First-principles data

Calculations on VSiW (space group #107) with HSE06 yield an elastic Debye temperature θD of 430.8 K.

With PET-MAD-S 1.6 (machine-learned potential), we obtain for In₂AlBSb₄ (space group #111) an elastic Debye temperature θD of 249.5 K.

Calculations on Sc5In3N8 (space group Pmmm) with PBEsol yield an elastic Debye temperature θD of 668.2 K.

With PBEsol, we obtain for In2SnS (space group R-3m) an elastic Debye temperature θD of 141.3 K.

Calculations on SrInF5 (space group P-1) with PBEsol yield an elastic Debye temperature θD of 324.2 K.

Calculations on sodium manganese tin chloride (Na₂MnSnCl₆) (space group #146) with PBEsol yield an elastic Debye temperature θD of 219.9 K.

With PBEsol, we obtain for KTlI2 (space group R3m) an elastic Debye temperature θD of 103.9 K.

With PBEsol, we obtain for titanium vanadium carbide (TiV₂C₂) (space group #71) an elastic Debye temperature θD of 788.3 K.

With MACE-MPA-0 (machine-learned potential), we obtain for In2AlGaSe6 (space group P1) an elastic Debye temperature θD of 194.8 K.

With PBEsol, we obtain for cesium titanium selenide (Cs₂TiSe₃) (space group #63) an elastic Debye temperature θD of 155.0 K.

With PBEsol, we obtain for scandium tantalum ruthenium silicide (Sc₂TaRu₃Si₃) (space group #38) an elastic Debye temperature θD of 484.9 K.

With PBEsol, we obtain for RbLi2InBr6 (space group R-3) an elastic Debye temperature θD of 145.7 K.

With PBEsol, we obtain for TiSi3O8 (space group Cmmm) an elastic Debye temperature θD of 1033 K.

With PBEsol, we obtain for MgAl₂GeO₆ (space group #146) an elastic Debye temperature θD of 834.2 K.

With PBEsol, we obtain for Zr2GaC (space group R-3m) an elastic Debye temperature θD of 458.1 K.

With PBEsol, we obtain for HgCu₂SiS₂Se₂ (space group #42) an elastic Debye temperature θD of 260.7 K.

With PBEsol, we obtain for intermetallic Hf₄Nb₄AlIn (space group #65) an elastic Debye temperature θD of 268.8 K.

With PBEsol, we obtain for SrVO2 (space group C2/m) an elastic Debye temperature θD of 561.4 K.

Calculations on cadmium mercury beryllium telluride (CdHgBe₂Te₄) (space group #156) with PBEsol yield an elastic Debye temperature θD of 195.6 K.

With PBEsol, we obtain for CaGa₂SiP₄ (space group #121) an elastic Debye temperature θD of 292.5 K.

Calculations on Ba2Cu3Ga (space group Pmm2) with PBEsol yield an elastic Debye temperature θD of 183.2 K.

Calculations on BaCa2Y (space group P4/mmm) with PBEsol yield an elastic Debye temperature θD of 175.6 K.

With PBEsol, we obtain for K₅CuO₂Te (space group #123) (remark: doubtful: two programs disagree under PBEsol) an elastic Debye temperature θD of 222.2 K.

With PBEsol, we obtain for HfAgGa (space group P-6m2) an elastic Debye temperature θD of 303.2 K.